Computed values

crystal; case; functional; remark; result
bare Mo(110); hexanethiol adsorbed, 1.12 nm² cell; transition-state theory on r²SCAN+rVV10; -; "Arrhenius activation energy of molecular desorption (250 °C) 2.20 eV; log10 of the prefactor of molecular desorption in s⁻¹ (250 °C) 18.5; log10 of the rate constant of molecular desorption in s⁻¹ (150 °C) -7.8; log10 of the rate constant of molecular desorption in s⁻¹ (250 °C) -2.7; log10 of the rate constant of molecular desorption in s⁻¹ (350 °C) 0.7; log10 of the rate constant of molecular desorption in s⁻¹ (450 °C) 3.1"
a-Al2O3 with a surface OH coverage of 7.2 per nm²; isopropanol adsorbed, 1.11 nm² of surface per supercell; transition-state theory on optB88-vdW//r²SCAN+rVV10; "not checked against measurements; one patch of a glass that a learned potential made; the slab has a lower form"; "Arrhenius activation energy of molecular desorption (250 °C) 1.13 eV; log10 of the rate constant of molecular desorption in s⁻¹ (150 °C) 3.7; log10 of the rate constant of molecular desorption in s⁻¹ (250 °C) 6.3; log10 of the rate constant of molecular desorption in s⁻¹ (350 °C) 8.0; log10 of the rate constant of molecular desorption in s⁻¹ (450 °C) 9.3"
a-HfO2 with a surface OH coverage of 6.7 per nm²; HfI4 adsorbed, 1.19 nm² of surface per supercell; transition-state theory on optB88-vdW//r²SCAN+rVV10; "not checked against measurements; one patch of a glass that a learned potential made"; "Arrhenius activation energy of molecular desorption (250 °C) 2.54 eV; log10 of the rate constant of molecular desorption in s⁻¹ (150 °C) -12.1; log10 of the rate constant of molecular desorption in s⁻¹ (250 °C) -6.3; log10 of the rate constant of molecular desorption in s⁻¹ (350 °C) -2.4; log10 of the rate constant of molecular desorption in s⁻¹ (450 °C) 0.4"
bare (110) face of tungsten; "(cyclopentadienyl)trimethoxohafnium adsorbed on a full inhibitor layer of (dimethylamino)trimethylsilane (bound by SiMe3(NMe2) → SiC5H14N* + ½ H2; 2.0 per nm²), 1.48 nm² of surface per supercell"; transition-state theory on optB88-vdW//r²SCAN+rVV10; "not checked against measurements; with estimated vibrations"; "Arrhenius activation energy of molecular desorption (250 °C) 0.80 eV; log10 of the rate constant of molecular desorption in s⁻¹ (150 °C) 8.8; log10 of the rate constant of molecular desorption in s⁻¹ (250 °C) 10.6; log10 of the rate constant of molecular desorption in s⁻¹ (350 °C) 11.9"
a-Ta2O5 with a surface OH coverage of 4.7 per nm²; "HfCl4 adsorbed on a full inhibitor layer of (dimethylamino)trimethylsilane (bound by SiMe3(NMe2) + H* → SiC3H9* + C2H7N; 3.9 per nm²), less one molecule per cell,, 1.27 nm² of surface per supercell"; transition-state theory on optB88-vdW//r²SCAN+rVV10; "not checked against measurements; one patch of a glass that a learned potential made; the slab has a lower form; with estimated vibrations"; "Arrhenius activation energy of molecular desorption (250 °C) 0.80 eV; log10 of the rate constant of molecular desorption in s⁻¹ (150 °C) 8.0; log10 of the rate constant of molecular desorption in s⁻¹ (250 °C) 9.8; log10 of the rate constant of molecular desorption in s⁻¹ (350 °C) 11.0"
bare (0001) face of ruthenium; "bis(ethylcyclopentadienyl)ruthenium adsorbed on a full inhibitor layer of methanethiol (bound by MeSH → CH3S* + ½ H2; 6.3 per nm²), less one molecule per cell,, 1.57 nm² of surface per supercell"; transition-state theory on r²SCAN+rVV10; "not checked against measurements; with estimated vibrations"; "Arrhenius activation energy of molecular desorption (250 °C) 0.71 eV; log10 of the prefactor of molecular desorption in s⁻¹ (250 °C) 18.2; log10 of the rate constant of molecular desorption in s⁻¹ (150 °C) 9.7; log10 of the rate constant of molecular desorption in s⁻¹ (250 °C) 11.4; log10 of the rate constant of molecular desorption in s⁻¹ (350 °C) 12.5"
Cu2O(100) with a bridging OH density of 5.6 nm⁻², as a model of the native oxide on Cu; "tricarbonyl(trimethylenemethane)ruthenium adsorbed on a full inhibitor layer of (dimethylamino)trimethylsilane (bound by SiMe3(NMe2) + H* → SiC3H9* + C2H7N; 2.8 per nm²), less one molecule per cell,, 1.43 nm² of surface per supercell"; transition-state theory on rev-vdW-DF2//r²SCAN+rVV10; "not checked against measurements; with estimated vibrations"; "Arrhenius activation energy of molecular desorption (250 °C) 0.47 eV; log10 of the rate constant of molecular desorption in s⁻¹ (150 °C) 11.9; log10 of the rate constant of molecular desorption in s⁻¹ (250 °C) 13.0"
TiN(111) + 1 ML O (next-layer N sites) + 1/3 ML H (on O); 3-hexyne adsorbed, 0.93 nm² of surface per supercell; transition-state theory on r²SCAN+rVV10; not checked against measurements; "Arrhenius activation energy of molecular desorption (250 °C) 0.76 eV; log10 of the prefactor of molecular desorption in s⁻¹ (250 °C) 17.3; log10 of the rate constant of molecular desorption in s⁻¹ (150 °C) 8.2; log10 of the rate constant of molecular desorption in s⁻¹ (250 °C) 9.9; log10 of the rate constant of molecular desorption in s⁻¹ (350 °C) 11.1; log10 of the rate constant of molecular desorption in s⁻¹ (450 °C) 11.9"
SiOCH, modeled as methylated amorphous SiO2 with 2.8 Si-CH3 and 1.4 OH per nm²; SiH3Cl adsorbed, 1.45 nm² of surface per supercell; transition-state theory on optB88-vdW//r²SCAN+rVV10; "not checked against measurements; one patch of a glass that a learned potential made; the slab may have a lower form"; "Arrhenius activation energy of molecular desorption (250 °C) 0.46 eV; log10 of the rate constant of molecular desorption in s⁻¹ (150 °C) 9.7; log10 of the rate constant of molecular desorption in s⁻¹ (250 °C) 10.8; log10 of the rate constant of molecular desorption in s⁻¹ (350 °C) 11.5; log10 of the rate constant of molecular desorption in s⁻¹ (450 °C) 12.0"
amorphous Si3N4 with 4.3×10¹⁴ cm⁻² NH2 and 4.3×10¹⁴ cm⁻² NH; "bis(2,4-dimethylpentadienyl)ruthenium adsorbed on a full inhibitor layer of acetic acid (bound by AcOH + NH2* → C2H3O2* + NH3; 4.3 per nm²), less one molecule per cell,, 1.16 nm² of surface per supercell"; transition-state theory on ωB97M-V//r²SCAN+rVV10; "not checked against measurements; one patch of a glass that a learned potential made; the slab has a lower form; with estimated vibrations"; "Arrhenius activation energy of molecular desorption (250 °C) 0.95 eV; log10 of the rate constant of molecular desorption in s⁻¹ (150 °C) 7.6; log10 of the rate constant of molecular desorption in s⁻¹ (250 °C) 9.8; log10 of the rate constant of molecular desorption in s⁻¹ (350 °C) 11.2"
bare (111) face of copper; (dimethylamino)dimethyl(3,3,3-trifluoropropyl)silane adsorbed, 0.88 nm² of surface per supercell; transition-state theory on r²SCAN+rVV10; crowded by its periodic images; "Arrhenius activation energy of molecular desorption (250 °C) 1.06 eV; log10 of the prefactor of molecular desorption in s⁻¹ (250 °C) 19.3; log10 of the rate constant of molecular desorption in s⁻¹ (150 °C) 6.6; log10 of the rate constant of molecular desorption in s⁻¹ (250 °C) 9.0; log10 of the rate constant of molecular desorption in s⁻¹ (350 °C) 10.7; log10 of the rate constant of molecular desorption in s⁻¹ (450 °C) 11.8"
bare cubic TaN(100), distorted; methoxo(methyl)bis(methylcyclopentadienyl)hafnium adsorbed, 1.54 nm² of surface per supercell; transition-state theory on rev-vdW-DF2//r²SCAN+rVV10; "not checked against measurements; a structure isn't fully relaxed; its electronic state is in doubt; the ideal slab's distortion is peculiar to this cell"; "Arrhenius activation energy of molecular desorption (250 °C) 1.71 eV; log10 of the rate constant of molecular desorption in s⁻¹ (150 °C) 1.1; log10 of the rate constant of molecular desorption in s⁻¹ (250 °C) 5.0; log10 of the rate constant of molecular desorption in s⁻¹ (350 °C) 7.6; log10 of the rate constant of molecular desorption in s⁻¹ (450 °C) 9.5"
amorphous TiO2 with 4.1 OH per nm²; "tricarbonyl(trimethylenemethane)ruthenium adsorbed on a full inhibitor layer of ethanol (bound by EtOH + OH* → C2H5O* + H2O; 4.1 per nm²), 1.46 nm² cell"; transition-state theory on HSE06-D3(BJ)//r²SCAN+rVV10; "not checked against measurements; one patch of a glass that a learned potential made; with estimated vibrations"; "Arrhenius activation energy of molecular desorption (250 °C) 0.65 eV; log10 of the rate constant of molecular desorption in s⁻¹ (150 °C) 9.8; log10 of the rate constant of molecular desorption in s⁻¹ (250 °C) 11.3; log10 of the rate constant of molecular desorption in s⁻¹ (350 °C) 12.3"
bare (111) face of platinum; "MoCl5 adsorbed on a full inhibitor layer of acetic acid (bound by AcOH → C2H3O2* + ½ H2; 7.2 per nm²), less one molecule per cell,, 1.67 nm² of surface per supercell"; transition-state theory on rev-vdW-DF2//r²SCAN+rVV10; "not checked against measurements; each molecule is taken to wait as the bound ion; the adsorbed precursor is ionized, so this holds only at about one per cell; with estimated vibrations"; "Arrhenius activation energy of molecular desorption (400 °C) 1.11 eV; log10 of the rate constant of molecular desorption in s⁻¹ (250 °C) 6.1; log10 of the rate constant of molecular desorption in s⁻¹ (400 °C) 8.5; log10 of the rate constant of molecular desorption in s⁻¹ (550 °C) 10.0"
TiC(100) (clean surface); MoO2Cl2 adsorbed, 1.21 nm² of surface per supercell; transition-state theory on optB88-vdW//r²SCAN+rVV10; not checked against measurements; "Arrhenius activation energy of molecular desorption (250 °C) 3.28 eV; log10 of the rate constant of molecular desorption in s⁻¹ (150 °C) -19.6; log10 of the rate constant of molecular desorption in s⁻¹ (250 °C) -12.1; log10 of the rate constant of molecular desorption in s⁻¹ (350 °C) -7.1; log10 of the rate constant of molecular desorption in s⁻¹ (450 °C) -3.5"